Compound & Space group & Method & Remark & Alloy formation enthalpy from the P4/nmm parent compounds KMgSb and KMgP [meV atom⁻¹] \\
\hline
K2 Mg2 P1 Sb1 & Imma & DFT-HSE06 & doubtful: it includes the strain energy of another functional's geometry & 16.44 \\